Simulation summary

r2SCAN+rVV10 on r2SCAN geometries gives (001) cleavage through a layer of substitutional Co on Mo sites in MoSi₂ in #139 (C11b structure with 2.44 Co atoms per nm² (equivalently 1 per 4 2D primitive cells), neutral cell, separation between planes 1.33 Å apart, both cleavage faces terminated by Si) (remark: not checked against measurements) a change in relaxed work of separation per Co atom (bulk-to-surface segregation energy, negative if embrittling) of -1.72 eV, a relative change in relaxed W_sep vs. the pure crystal of -12.3 % and a relaxed work of separation W_sep (both surfaces combined) of 4.80 J m⁻².